P63/m Si3N4(10-10) on Fm-3m Al(110), which rearranged was studied in r2SCAN+rVV10 (remark: an idealized interface; this method failed its lab check), where its inverse interface capacitance 1/C_i (ions frozen) equals 0.5 m²/F and its ΔEOT in the optical (ion-clamped) limit equals 0.2 Å.
the orthorhombic Si2N2O (010)/fcc Au (111) interface was studied in r2SCAN+rVV10 (remark: an idealized interface; this method failed its lab check), where its inverse interface capacitance 1/C_i (ions frozen) equals -3.1 m²/F and its ΔEOT in the optical (ion-clamped) limit equals -1.1 Å.